DFT results

- monoclinic WMoSiGe3 (space group Cm, monoclinic), [100] axis strained uniaxially by +1%: MACE-MPA-0 (machine-learned potential) lowest optical phonon at the zone centre (negative if imaginary) 121.1 cm⁻¹
- B2 ruthenium monoaluminide (space group Pm-3m, cubic), shear strain of +4.5% between the [001] and [110] directions: optB88-vdW lowest optical phonon at the zone centre (negative if imaginary) 264.0 cm⁻¹
- 1T-HfTe2 (space group P-3m1), at 0.5 GPa: HSE06+D3(BJ) lowest optical phonon at the zone centre (negative if imaginary) 105.8 cm⁻¹
- monoclinic barium magnesium oxide BaMg4O5 (space group C2/m, monoclinic): DFT (PBEsol) lowest optical phonon at the zone centre (negative if imaginary) 83.30 cm⁻¹, mean electronic relative permittivity 3.647, long-wavelength refractive index (mean over directions) 1.910
- tetragonal zinc lead phosphide ZnPbP2 (space group I-42d, tetragonal), +2% equibiaxial strain in (001): DFT (PBEsol) lowest optical phonon at the zone centre (negative if imaginary) 60.36 cm⁻¹
- B2 rhodium aluminide (space group Pm-3m, cubic), -1% equibiaxial strain in (111): DFT (PBEsol) lowest optical phonon at the zone centre (negative if imaginary) 280.2 cm⁻¹
- TaNb2Cr2Mo (space group Cmmm): hybrid DFT (HSE06) lowest optical phonon at the zone centre (negative if imaginary) 77.20 cm⁻¹
- orthorhombic Cs3TaS2Se2 (space group Fmm2, orthorhombic), -1% equibiaxial strain in (001): hybrid DFT (HSE06) lowest optical phonon at the zone centre (negative if imaginary) 31.52 cm⁻¹
- orthorhombic yttrium scandium indium nitride Y2ScInN4 (space group Pmmm, orthorhombic): DFT (PBEsol) lowest optical phonon at the zone centre (negative if imaginary) 72.63 cm⁻¹
- tetragonal VAsO5 (vanadium(V) oxide arsenate) (space group P4/nmm, tetragonal), in the VPO5 lattice: rVV10 lowest optical phonon at the zone centre (negative if imaginary) -149.2 cm⁻¹
- NbIrCo (space group P63/mmc), +2.4% uniaxial strain along [11-20]: hybrid DFT (HSE06) lowest optical phonon at the zone centre (negative if imaginary) 104.0 cm⁻¹
- cubic lead zinc telluride PbZn3Te4 (space group P-43m, cubic): hybrid DFT (HSE06) lowest optical phonon at the zone centre (negative if imaginary) 36.01 cm⁻¹